* MnRu2Co (space group I4/mmm): DFT-PBEsol (remark: not the ground state) mean density of states in a window of roughly ±0.2 eV centred on E_F 1.208 states/eV per atom, avg. Fermi velocity v_F 3.943 10⁵ m/s, spin polarization near E_F 2.74 %, G_Hill 173.7 GPa, aggregate Young's modulus Y (VRH) 433.1 GPa, single-crystal elastic constant C11 458.4 GPa
* Pr2CuN3 (space group Immm): DFT-HSE06 mean density of states in a window of roughly ±0.2 eV centred on E_F 0.223 states/eV per atom, spin polarization near E_F 61.01 %, largest single-site spin moment (m_max) 1.758 μB
* Eu3SnZnTe5 (space group R3m): DFT-PBEsol (remark: doubtful) mean density of states in a window of roughly ±0.2 eV centred on E_F 1.325 states/eV per atom
* SbS3 (space group Cmcm): r2SCAN+D3(BJ) mean density of states in a window of roughly ±0.2 eV centred on E_F 0.523 states/eV per atom